DFT results

r2SCAN meta-GGA run on ScPt₂Si (010) surface (No. 63), slab thickness = 4.9 Å finished: vacuum work function = 3.86 eV
GGA-PBEsol run on LaCoSi₃ (100) surface (No. 107), slab thickness = 6.2 Å finished: computed band-gap energy = 0.00 eV